First-principles data

Compound  Space group  Case  Method  Remark  ⁹¹Zr dipolar hyperfine term T (A∥ = a_iso + 2T) [MHz]
monoclinic ZrO2  P21/c  Ta on Zr's site, charge 0, spin 1/2, about C1 symmetry, nucleus: Zr with 7 O at 2.06 to 2.27 Å, 3.47 Å from the atom with the most spin  r2SCAN on HSE06 geometries  hardly checked against measurements for such a metal; the isotropic part lacks core polarization; in a test radical the isotropic part was over 25% off the all-electron value  -0.72